Crystal, Symmetry, System, Theory, Magnetic moment per atom [μB per atom]
tetragonal Co₂PdPt, P4/mmm, "(110) surface plane, slab thickness = 3.7 Å", r2SCAN, 1.3
tetragonal AlMn₂Mo, P4/mmm, "(110) surface plane, slab thickness = 8.3 Å", vdW-DF-C09, 0.5